DFT results

compound  symmetry  theory  result
CrB-type strontium monogermanide  -  DFT (r2SCAN)  EFG V$_{zz}$ (Sr) -1.88 ×10²¹ V/m²; η$_Q$(Sr) 0.65; Sr NQCC (absolute value) 13.9 MHz; frequency of the uppermost Sr NQR line 2.23 MHz; EFG V$_{zz}$ (Ge) -12.7 ×10²¹ V/m²; η$_Q$(Ge) 0.68
PtC10N2H8Cl4  P-1  r2SCAN+rVV10  EFG V$_{zz}$ (N) -3.69 ×10²¹ V/m²; η$_Q$(N) 0.09; N NQCC (absolute value) 1.82 MHz; frequency of the uppermost N NQR line 1.41 MHz